Computed values

Co4Ni2Zn2C (P4/mmm)
functional: r2SCAN meta-GGA
remark: doubtful: it includes the strain energy of another functional's geometry
Ni6Zn2C–Co6Zn2C mixing energy (P4/mmm endmembers as reference): 0.825 meV atom⁻¹